Cd3HgSe2Te2 (Cm), substitutional Sb impurity at the Te site (next to 2 Cd and 2 Hg), site fraction 1/8
functional: r2SCAN
substitution energy: 1.36 eV

Sc3Rh4Zn (R-3m), Hf substituting for Sc (14-fold site), 1 in 12
functional: HSE06
substitution energy: -0.04 eV